DFT results

## InGaZnO4 (amorphous, low density, 5.24 g/cm³), O atom (bonded to 2 In and 1 Zn; to 2 In and 2 Zn without the defect; 3.72 Å from the defect) at an O vacancy holding two H (charge 0; as two H on metals; the missing O was bonded to 2 In and 2 Zn; nearest metals Zn at 2.1 Å, In at 2.2 Å, Zn at 2.6 Å, In at 3.2 Å and Ga at 3.4 Å)
HSE06 on r²SCAN geometries results
remark: such values missed their lab check; a learned potential made the glass; includes a lasting rearrangement of the glass
¹⁷O quadrupole coupling C_Q (eQV_zz/h): 5.41 MHz